DFT-r2SCAN run on alpha-Mg3N2, Br_N defect (site 2 of 2), 1 in 16 (remark: doubtful) finished: ΔE_sub = 4.4 eV